Simulation summary

compound	system	method	remark	binding energy E<sub>b</sub> of the rhodium 3d5/2 level with respect to the Fermi energy after calibration to one experimental line [eV]	ΔE<sub>B</sub>(Rh 3d5/2) relative to the substrate line [eV]
clean Rh(111)	surface Rh atom (bonded to 9 Rh, and to Ru of the adsorbate; level with the adsorbate-free surface's top heavy atom; one of 2 alike) beside intact adsorbed Ru(EtCp)2, coverage 1.01 per nm²	RPBE ΔSCF on r²SCAN+rVV10 geometries	its lab check passed, but had no case like this; partly dissociated, with a bond stretched by over 18%	306.91	-0.31